Simulation summary

| crystal | symmetry | case | functional | remark | min. optical phonon freq. at Γ (imag. as negative) [cm⁻¹] |
|---|---|---|---|---|---|
| SnGe5C2 | R3m | - | PET-MAD-S 1.6 (machine-learned potential) | - | 43.87 |
| Pb₂Zn₂SeSTe₂ | Pm | on the lattice of Pb2Sn2SeSTe2 | r²SCAN | doubtful: a control may not isolate what it is meant to, or may not be quite as described | 30.43 |